compound & method & remark & shortest Ta-Ta distance [Å] \\
\hline
Σ61 (954)[-111] symmetric tilt grain boundary in bcc Ta & DFT (r2SCAN) & may depend on the cell's size & 2.65 \\